Q: What does DFT-HSE06 give for Cd(NH₃)₂F₂ (space group C2, No. 5)?
A: The calculated least direct gap is 6.35 eV.

Task: estimate the DFT-HSE06 result for Cu₇HfGeMo₃O₂₀ (space group P1, No. 1).
Answer: calculated least direct gap 2.77 eV and density 4.75 g/cm³

Task: estimate the DFT-HSE06 result for Li4Ca4Si2S5 (space group P-3m1).
Answer: calculated least direct gap 1.57 eV

Q: What does DFT-HSE06 give for cubic Zn₂Ti₃O₈?
A: The calculated least direct gap is 4.42 eV.